* BiZn6Al6Ir5O24 in P-3m1: DFT (r2SCAN) density 7.74 g/cm³, energy above competing phases 174 meV/atom, cohesive energy 5.09 eV/atom
* monoclinic Ag3SbS4 in #5, (100) face: r²SCAN+rVV10 surface energy 0.37 J/m²
* hexagonal Hf3InB5 in #187: DFT (r2SCAN) density 10.80 g/cm³, energy above competing phases 25 meV/atom, cohesive energy 6.74 eV/atom, states at Fermi level 0.25 per eV per atom
* TaNbSi4 in F222: r²SCAN+rVV10 formation energy -0.49 eV per atom
* orthorhombic Sr3Cu2Ge3 in #63, (010) face: DFT (r2SCAN) work function 3.08 eV
* orthorhombic Cs2ZnInBi2 in #72: r²SCAN+rVV10 bulk modulus 20 GPa
* rhombohedral Ti5CN3 in #160: r²SCAN, for its lowest face surface energy 1.74 J/m², work function 3.28 eV
* orthorhombic MgRhIn2 in #63, (041) face: DFT (r2SCAN) surface energy 0.91 J/m²